DD-PBE0 on HSE06 geometries gives a vacancy of Si next to interstitial O in 4H-SiC (P63mc) (4H polytype, charge -1, spin 1/2, on the hexagonal site of Si, about Cs symmetry, nucleus: O with 2 C at 1.51 Å, part of the defect, 2.38 Å from the atom with the most spin) a ¹⁷O isotropic hyperfine coupling constant of -88.8 MHz, a ¹⁷O anisotropic HFCC A$_{aniso}$ (A∥ = A$_{iso}$ + 2A_aniso) of -6.10 MHz, a ¹⁷O quadrupole coupling constant of -12.8 MHz and a Voronoi spin population of the atom of 0.050 electrons.
DD-PBE0 on HSE06 geometries gives a Sn$_\text{Zr}$ center in baddeleyite (zirconia) (charge +1, spin 1/2, about C1 symmetry, nucleus: O with 1 Sn at 2.03 Å and 2 Zr at 2.06 to 2.17 Å, 2.75 Å from the atom with the most spin) a ¹⁷O isotropic hyperfine coupling constant of -2.34 MHz, a ¹⁷O anisotropic HFCC A$_{aniso}$ (A∥ = A$_{iso}$ + 2A_aniso) of -4.18 MHz, a ¹⁷O quadrupole coupling constant of -3.14 MHz and a Voronoi spin population of the atom of 0.021 electrons.
DD-PBE0 on HSE06 geometries gives a C$_\text{Al}$ center in sapphire (alumina) (charge +3, spin 1, about C1 symmetry, nucleus: O with 3 Al at 1.79 to 1.86 Å, 2.67 Å from the atom with the most spin) a ¹⁷O isotropic hyperfine coupling constant of -4.39 MHz, a ¹⁷O anisotropic HFCC A$_{aniso}$ (A∥ = A$_{iso}$ + 2A_aniso) of -2.59 MHz, a ¹⁷O quadrupole coupling constant of 3.76 MHz and a Voronoi spin population of the atom of 0.033 electrons.
r²SCAN on HSE06 geometries predicts that Hf on Si's site next to a vacancy of O in alpha-quartz SiO2 (P3221) (charge -1, spin 1/2, about C1 symmetry, nucleus: O with 2 Si at 1.59 to 1.68 Å, 3.87 Å from the atom with the most spin) (remark: a lower, rearranged state exists; in a test radical the isotropic part was over 25% off the all-electron value) has a ¹⁷O isotropic hyperfine coupling constant of -10.8 MHz and a ¹⁷O anisotropic HFCC A$_{aniso}$ (A∥ = A$_{iso}$ + 2A_aniso) of -2.91 MHz.
DD-PBE0 on HSE06 geometries predicts that a Fe$_\text{i}$ center in m-hafnium oxide (charge +3, spin 3/2, about Ci symmetry, nucleus: O with 3 Hf at 2.07 to 2.08 Å, 3.63 Å from the atom with the most spin, mean of 2 alike) has a ¹⁷O isotropic hyperfine coupling constant of -0.51 MHz, a ¹⁷O anisotropic HFCC A$_{aniso}$ (A∥ = A$_{iso}$ + 2A_aniso) of -0.44 MHz and a Voronoi spin population of the atom of 0.003 electrons.
HSE06 predicts that a vanadium substitutional on gallium in IGZO (P2/m) (Ga and Zn ordered in rows, charge +1, spin 1/2, about Cs symmetry, nucleus: O with 1 Ga at 1.87 Å, 2 Zn at 2.02 Å and 1 V at 2.12 Å, 2.12 Å from the atom with the most spin) has a ¹⁷O isotropic hyperfine coupling constant of 2.54 MHz, a ¹⁷O anisotropic HFCC A$_{aniso}$ (A∥ = A$_{iso}$ + 2A_aniso) of -1.06 MHz, a ¹⁷O quadrupole coupling constant of -2.53 MHz, an EFG asymmetry parameter η of 0.07, a Voronoi spin population of the atom of 0.005 electrons and a site-projected net spin of p character (PAW sphere) of -0.003 electrons.
HSE06 predicts that the (v$_\text{Zn}$–Cu$_\text{Zn}$) defect complex in wurtzite zinc oxide (charge +1, spin 2, about C1 symmetry, nucleus: O with 3 Zn at 2.00 to 2.02 Å, 3.87 Å from the atom with the most spin) (remark: the ground state is unsure; sensitive to the k-mesh) has a ¹⁷O isotropic hyperfine coupling constant of -13.5 MHz, a ¹⁷O anisotropic HFCC A$_{aniso}$ (A∥ = A$_{iso}$ + 2A_aniso) of -31.5 MHz, a ¹⁷O quadrupole coupling constant of -13.2 MHz, an EFG asymmetry parameter η of 0.01, a Voronoi spin population of the atom of 0.852 electrons and a s-projected spin magnetization within the atom's PAW sphere of 0.013 electrons.
r²SCAN on HSE06 geometries predicts that interstitial H next to interstitial H in rutile TiO2 (P42/mnm) (charge 0, spin 1, about C1 symmetry, nucleus: O with 3 Ti at 1.88 to 2.03 Å, 2.03 Å from the atom with the most spin) (remark: in a test radical the isotropic part was over 25% off the all-electron value) has a ¹⁷O isotropic hyperfine coupling constant of 2.09 MHz and a ¹⁷O anisotropic HFCC A$_{aniso}$ (A∥ = A$_{iso}$ + 2A_aniso) of -0.99 MHz.
HSE06 gives a N$_\text{i}$ center in HZO (Pc) (polar orthorhombic phase, Hf and Zr in alternate (001) planes, charge -2, spin 1/2, about C1 symmetry, nucleus: O with 2 Zr at 2.03 to 2.61 Å and 2 Hf at 2.08 to 2.15 Å, 2.55 Å from the atom with the most spin) (remark: this charge is never the stable one) a ¹⁷O isotropic hyperfine coupling constant of -11.5 MHz, a ¹⁷O anisotropic HFCC A$_{aniso}$ (A∥ = A$_{iso}$ + 2A_aniso) of -4.01 MHz, a Voronoi spin population of the atom of 0.024 electrons, a s-projected spin magnetization within the atom's PAW sphere of 0.001 electrons and a site-projected net spin of p character (PAW sphere) of 0.018 electrons.